First-principles data

| compound | case | theory | result |
|---|---|---|---|
| Ti-alloyed polar Pca2₁ ZrO2 with Ti on 6.25% of cation sites | clamped to the polar phase's (111) plane at -1% biaxial strain, in its own lowest orientation, one quasi-random Zr30Ti2O64 cell | r²SCAN+rVV10 | effective coordination number of Ti 6.0; mean bond distance of Ti to its bonded neighbours 2.018 Å; effective coordination number of Zr 6.8; mean bond distance of Zr to its bonded neighbours 2.137 Å; effective coordination number of O 3.4; mean bond distance of O to its bonded neighbours 2.126 Å |
| monoclinic (P21/c) HfO2 with Ti on 6.25% of the cation sites | clamped to the polar phase's (001) plane at +2% biaxial strain, in its own lowest orientation, one quasi-random Hf30Ti2O64 cell | r²SCAN+rVV10 | effective coordination number of Ti 5.6; mean bond distance of Ti to its bonded neighbours 2.000 Å; effective coordination number of Hf 6.7; mean bond distance of Hf to its bonded neighbours 2.121 Å; effective coordination number of O 3.4; mean bond distance of O to its bonded neighbours 2.116 Å |